{"compound": "TlFeBr3", "space_group": "Pnma", "system": "(001) surface, 15.1 Å film", "method": "DFT (r2SCAN)", "magnetic moment per atom [μB/atom]": 0.80}
{"compound": "rock-salt ZnO", "space_group": "Fm-3m", "system": "(110) facet, 9.1 Å thick film", "method": "MACE-MPA-0 (machine-learned potential)", "surface energy [J/m2]": 1.37}